At the r2SCAN with semicore states level, a Ga atom (bonded to 5 O at 1.88 to 2.00 Å) in amorphous InGaZnO4 (defect-free, quenched sample 6) (remark: such values missed their lab check; a learned potential made the glass) shows a ⁷¹Ga quadrupole coupling constant (C_Q) of 18.4 MHz.